Simulation summary

HSEsol predicts that the (100) surface of ScPt2Zn in I-4m2 (7.6 Å film) (remark: doubtful: it includes the strain energy of another functional's geometry) has a specific surface energy of 1.99 J m⁻².
r2SCAN-L gives Zr3CoPtNiAl3 in No. 143 (remark: doubtful: the average over energy may be far from the value at the Fermi level itself, and can even change the other way) a mean density of states in a window of roughly ±0.4 eV centred on E_F of 0.474 states/eV per atom.
DFT-r2SCAN predicts that the (010) surface of Nb2Te3 in C2/m (7.3 Å film) (remark: doubtful: it includes the strain energy of another functional's geometry) has a specific surface energy of 0.72 J m⁻².
GAM predicts that LaYMg2Cd4 in No. 123 has a mean density of states in a window of roughly ±0.4 eV centred on E_F of 0.651 states/eV per atom and an alloy formation enthalpy from the P4/mmm parent compounds LaYCd6 and LaYMg6 of -26.96 meV atom⁻¹.